DFT results

CdZnSeTe (R3m), on the lattice of MgZnSeTe by GGA-PBEsol (remark: without LO-TO splitting) -> highest Γ-point phonon frequency 192 1/cm
Rh4NiSi2 (R-3m) by GGA-PBEsol -> volume 13 Å³/atom
strontium bismuth sulfide SrBi2S4 (R3m, #160) by MACE-MPA-0+D3(BJ) (machine-learned potential) -> volume 26 Å³/atom
Ta-Cr compound Ta3Cr5 (Cmmm, #65) by GGA-PBEsol -> DOS within ~0.2 eV of EF 0.688 states/eV per atom
tantalum chromium tungsten nitride Ta4CrW3N4 (I4mm, #107), (001)-plane biaxial strain: +3% by HISS -> volume 12 Å³/atom
Ta-Co-Ni compound TaCoNi2 (Amm2, #38), (001)-plane biaxial strain: +3% by r²SCAN -> calculated energy band gap 0.0 eV
C8H7BrO2 (P-1) by rVV10 (remark: without LO-TO splitting) -> highest Γ-point phonon frequency 3123 1/cm
Cu-Fe-Co compound Cu3Fe2Co (Pm, #6) by PET-OMat-S (machine-learned potential) -> modulus of rigidity (Hill average) 45.49 GPa, Hill-averaged Young's modulus 123.8 GPa, ν (Hill average) 0.361, longitudinal sound speed in the polycrystalline material 4.931 km s⁻¹, transverse sound velocity vt of the polycrystalline aggregate 2.301 km s⁻¹, Debye temperature from elastic constants 340.4 K